| Formula | Theory | Remark | Result |
|---|---|---|---|
| junction between BaTiO3 and PbSnO3, (001) orientation, at the in-plane lattice constant of La0.5Bi0.5Sc0.5In0.5O3 | a dielectric-dependent hybrid with spin–orbit coupling | this method failed a lab check: barrier for electrons | CBO (PbSnO3 − BaTiO3) 0.223 eV |
| junction between InGaAs (50% In) and InAlAs (50% In), (110) orientation, at the in-plane lattice constant of InP | HSE06 with spin–orbit coupling | - | CBO (In0.5Al0.5As − In0.5Ga0.5As) 0.502 eV; VBO (In0.5Ga0.5As − In0.5Al0.5As) 0.274 eV; calculated energy gap of In0.5Ga0.5As 0.644 eV; calculated energy gap of In0.5Al0.5As 1.420 eV |
| junction between In0.1875Ga0.8125As0.9375Sb0.0625 and MgSSe (31.25% Se), (110) orientation, at the in-plane lattice constant of MgS0.6875Se0.3125 | HSE06 with spin–orbit coupling | this method failed a lab check: barrier for electrons | CBO (MgS0.6875Se0.3125 − In0.1875Ga0.8125As0.9375Sb0.0625) 0.759 eV |
| junction between AlAsSb (56.25% Sb) and InAlAs (56.25% In), (001) orientation, at the in-plane lattice constant of InP | HSE06 with spin–orbit coupling | - | CBO (In0.5625Al0.4375As − AlAs0.4375Sb0.5625) -0.478 eV; VBO (AlAs0.4375Sb0.5625 − In0.5625Al0.4375As) 0.292 eV; calculated energy gap of AlAs0.4375Sb0.5625 1.480 eV; calculated energy gap of In0.5625Al0.4375As 1.293 eV |
| junction between Al0.0625Ga0.9375As0.4375P0.5625 and GaAs, (001) orientation, at the in-plane lattice constant of GaAs | HSE06 with spin–orbit coupling | - | CBO (GaAs − Al0.0625Ga0.9375As0.4375P0.5625) -0.228 eV; VBO (Al0.0625Ga0.9375As0.4375P0.5625 − GaAs) -0.195 eV; calculated energy gap of Al0.0625Ga0.9375As0.4375P0.5625 1.727 eV; calculated energy gap of GaAs 1.304 eV |
| junction between GaSb and In0.6875Al0.3125As0.875Sb0.125, (001) orientation, at the in-plane lattice constant of GaSb | HSE06 with spin–orbit coupling | - | CBO (In0.6875Al0.3125As0.875Sb0.125 − GaSb) -0.520 eV; VBO (GaSb − In0.6875Al0.3125As0.875Sb0.125) 0.519 eV; calculated energy gap of GaSb 0.589 eV; calculated energy gap of In0.6875Al0.3125As0.875Sb0.125 0.588 eV |
| junction between Al0.9375Ga0.0625As0.5P0.5 and Al0.125Ga0.875As0.625P0.375, (001) orientation, at the in-plane lattice constant of GaAs | HSE06 with spin–orbit coupling | - | CBO (Al0.125Ga0.875As0.625P0.375 − Al0.9375Ga0.0625As0.5P0.5) 0.345 eV; VBO (Al0.9375Ga0.0625As0.5P0.5 − Al0.125Ga0.875As0.625P0.375) -0.529 eV; calculated energy gap of Al0.9375Ga0.0625As0.5P0.5 1.918 eV; calculated energy gap of Al0.125Ga0.875As0.625P0.375 1.734 eV |
| junction between Hg0.5Zn0.3125Mg0.1875S and Zn0.6875Cd0.3125S0.125Se0.875, (001) orientation, at the in-plane lattice constant of GaAs | HSE06 with spin–orbit coupling | - | CBO (Zn0.6875Cd0.3125S0.125Se0.875 − Hg0.5Zn0.3125Mg0.1875S) 0.651 eV; VBO (Hg0.5Zn0.3125Mg0.1875S − Zn0.6875Cd0.3125S0.125Se0.875) -0.420 eV; calculated energy gap of Hg0.5Zn0.3125Mg0.1875S 1.733 eV; calculated energy gap of Zn0.6875Cd0.3125S0.125Se0.875 1.963 eV |
| junction between Na0.5Ag0.5SbO3 and LaAlO3, (001) orientation, at the in-plane lattice constant of LaAlO3 | a dielectric-dependent hybrid with spin–orbit coupling | this method failed a lab check: barrier for electrons | CBO (LaAlO3 − Na0.5Ag0.5SbO3) 3.224 eV |
| junction between Ba0.5Pb0.5ZrO3 and LaScO3, (001) orientation, at the in-plane lattice constant of LaScO3 | a dielectric-dependent hybrid with spin–orbit coupling | this method failed a lab check: barrier for electrons | CBO (LaScO3 − Ba0.5Pb0.5ZrO3) 1.606 eV |
| junction between GeSn (9.375% Sn) and Si0.59375Ge0.34375Sn0.0625, (001) orientation, at the in-plane lattice constant of Ge | HSE06 with spin–orbit coupling | - | CBO (Si0.59375Ge0.34375Sn0.0625 − Ge0.90625Sn0.09375) -0.285 eV; VBO (Ge0.90625Sn0.09375 − Si0.59375Ge0.34375Sn0.0625) 0.541 eV; calculated energy gap of Ge0.90625Sn0.09375 0.459 eV; calculated energy gap of Si0.59375Ge0.34375Sn0.0625 0.714 eV |
| junction between SrHf0.75Ti0.25O3 and KTa0.25Nb0.75O3, (001) orientation, at the in-plane lattice constant of KTa0.5Nb0.5O3 | a dielectric-dependent hybrid with spin–orbit coupling | this method failed a lab check: barrier for electrons | CBO (KTa0.25Nb0.75O3 − SrHf0.75Ti0.25O3) -1.685 eV |
| junction between InPSb (12.5% Sb) and InAlAs (81.25% In), (001) orientation, at the in-plane lattice constant of InP0.75Sb0.25 | HSE06 with spin–orbit coupling | - | CBO (In0.8125Al0.1875As − InP0.875Sb0.125) -0.124 eV; VBO (InP0.875Sb0.125 − In0.8125Al0.1875As) -0.020 eV; calculated energy gap of InP0.875Sb0.125 0.800 eV; calculated energy gap of In0.8125Al0.1875As 0.657 eV |
| junction between AlGaN (68.75% Al) and AlGaN (56.25% Al), (0001) orientation, at the in-plane lattice constant of AlN | HSE06 with spin–orbit coupling | - | CBO (Al0.5625Ga0.4375N − Al0.6875Ga0.3125N) -0.189 eV; calculated energy gap of Al0.6875Ga0.3125N 4.797 eV; calculated energy gap of Al0.5625Ga0.4375N 4.539 eV |
| junction between K0.5Na0.5TaO3 and KTaO3, (001) orientation, at the in-plane lattice constant of KTaO3 | a dielectric-dependent hybrid with spin–orbit coupling | this method failed a lab check: barrier for electrons | CBO (KTaO3 − K0.5Na0.5TaO3) -0.109 eV |
| junction between AgNbO3 and LaGaO3, (001) orientation, at the in-plane lattice constant of AgNbO3 | a dielectric-dependent hybrid with spin–orbit coupling | this method failed a lab check: barrier for electrons | CBO (LaGaO3 − AgNbO3) 2.559 eV |
| In0.6875Al0.3125As0.5P0.5/InP on InP(001) | HSE06 with spin–orbit coupling | - | CBO (InP − In0.6875Al0.3125As0.5P0.5) -0.185 eV; VBO (In0.6875Al0.3125As0.5P0.5 − InP) 0.116 eV; calculated energy gap of In0.6875Al0.3125As0.5P0.5 1.453 eV; calculated energy gap of InP 1.384 eV |
| Al0.125Ga0.875Sb/In0.8125Al0.1875As on InAs(001) | HSE06 with spin–orbit coupling | - | CBO (In0.8125Al0.1875As − Al0.125Ga0.875Sb) -0.766 eV; VBO (Al0.125Ga0.875Sb − In0.8125Al0.1875As) 0.621 eV; calculated energy gap of Al0.125Ga0.875Sb 0.733 eV; calculated energy gap of In0.8125Al0.1875As 0.589 eV |
| Al0.5Ga0.5As/In0.0625Al0.9375As on Al0.6875Ga0.3125As(001) | HSE06 with spin–orbit coupling | - | CBO (In0.0625Al0.9375As − Al0.5Ga0.5As) -0.237 eV; VBO (Al0.5Ga0.5As − In0.0625Al0.9375As) 0.225 eV; calculated energy gap of Al0.5Ga0.5As 1.951 eV; calculated energy gap of In0.0625Al0.9375As 1.939 eV |
| junction between BaTiO3 and NaNbO3, (001) orientation, at the in-plane lattice constant of KTaO3 | a dielectric-dependent hybrid with spin–orbit coupling | this method failed a lab check: barrier for electrons | CBO (NaNbO3 − BaTiO3) -0.125 eV |
| junction between β-Al0.75In0.5Ga0.75O3 and β-(In0.25Ga0.75)2O3, (001) orientation, at the in-plane lattice constant of β-Al0.75In0.5Ga0.75O3 | a dielectric-dependent hybrid with spin–orbit coupling | - | CBO (β-(In0.25Ga0.75)2O3 − β-Al0.75In0.5Ga0.75O3) -0.361 eV; calculated energy gap of β-Al0.75In0.5Ga0.75O3 4.942 eV; calculated energy gap of β-(In0.25Ga0.75)2O3 4.558 eV |
| junction between InAlP (68.75% In) and ZnSSe (87.5% Se), (110) orientation, at the in-plane lattice constant of GaAs | HSE06 with spin–orbit coupling | this method failed a lab check: barrier for electrons | CBO (ZnS0.125Se0.875 − In0.6875Al0.3125P) -0.149 eV |
| junction between InAlAs (18.75% In) and AlAsSb (25% Sb), (001) orientation, at the in-plane lattice constant of GaAs | HSE06 with spin–orbit coupling | - | CBO (AlAs0.75Sb0.25 − In0.1875Al0.8125As) -0.115 eV; VBO (In0.1875Al0.8125As − AlAs0.75Sb0.25) -0.328 eV; calculated energy gap of In0.1875Al0.8125As 1.848 eV; calculated energy gap of AlAs0.75Sb0.25 1.406 eV |
| junction between HgCdTe (12.5% Hg) and CdTe, (001) orientation, at the in-plane lattice constant of Cd0.1875Mg0.8125Te | HSE06 with spin–orbit coupling | - | CBO (CdTe − Hg0.125Cd0.875Te) 0.186 eV; VBO (Hg0.125Cd0.875Te − CdTe) 0.070 eV; calculated energy gap of Hg0.125Cd0.875Te 1.004 eV; calculated energy gap of CdTe 1.260 eV |
| In0.3125Al0.6875N/Al0.375Ga0.625N on ZnO(0001) | HSE06 with spin–orbit coupling | - | CBO (Al0.375Ga0.625N − In0.3125Al0.6875N) 0.519 eV; calculated energy gap of Al0.375Ga0.625N 3.634 eV |
| junction between HgCdTe (56.25% Hg) and Zn0.5Mg0.5Se0.125Te0.875, (001) orientation, at the in-plane lattice constant of Zn0.0625Mg0.9375Te | HSE06 with spin–orbit coupling | - | CBO (Zn0.5Mg0.5Se0.125Te0.875 − Hg0.5625Cd0.4375Te) 1.282 eV; VBO (Hg0.5625Cd0.4375Te − Zn0.5Mg0.5Se0.125Te0.875) 0.593 eV; calculated energy gap of Hg0.5625Cd0.4375Te 0.297 eV; calculated energy gap of Zn0.5Mg0.5Se0.125Te0.875 2.172 eV |
| junction between SiGe (50% Ge) and Ge, (001) orientation, at the in-plane lattice constant of Ge | HSE06 with spin–orbit coupling | - | CBO (Ge − Si0.5Ge0.5) 0.338 eV; VBO (Si0.5Ge0.5 − Ge) -0.290 eV; calculated energy gap of Si0.5Ge0.5 0.668 eV; calculated energy gap of Ge 0.716 eV |
| LaAl0.75Y0.25O3/PbTiO3 on SrTiO3(001) | a dielectric-dependent hybrid with spin–orbit coupling | this method failed a lab check: barrier for electrons | CBO (PbTiO3 − LaAl0.75Y0.25O3) -2.878 eV |
| In0.125Ga0.875As/AlAs0.4375P0.5625 on GaAs(001) | HSE06 with spin–orbit coupling | - | CBO (AlAs0.4375P0.5625 − In0.125Ga0.875As) 0.001 eV; VBO (In0.125Ga0.875As − AlAs0.4375P0.5625) 0.812 eV; calculated energy gap of In0.125Ga0.875As 1.089 eV; calculated energy gap of AlAs0.4375P0.5625 1.902 eV |
| junction between CaSnO3 and YLuO3, (001) orientation, at the in-plane lattice constant of KTaO3 | a dielectric-dependent hybrid with spin–orbit coupling | this method failed a lab check: barrier for electrons | CBO (YLuO3 − CaSnO3) 2.899 eV |
| junction between InAsSb (62.5% Sb) and AlSb, (001) orientation, at the in-plane lattice constant of AlSb | HSE06 with spin–orbit coupling | a layer has next to no gap | CBO (AlSb − InAs0.375Sb0.625) 1.152 eV; VBO (InAs0.375Sb0.625 − AlSb) 0.419 eV; calculated energy gap of InAs0.375Sb0.625 -0.027 eV; calculated energy gap of AlSb 1.543 eV |
| junction between AlGaP (18.75% Al) and AlP, (001) orientation, at the in-plane lattice constant of In0.1875Ga0.8125P | HSE06 with spin–orbit coupling | - | CBO (AlP − Al0.1875Ga0.8125P) -0.425 eV; VBO (Al0.1875Ga0.8125P − AlP) 0.515 eV; calculated energy gap of Al0.1875Ga0.8125P 2.054 eV; calculated energy gap of AlP 2.144 eV |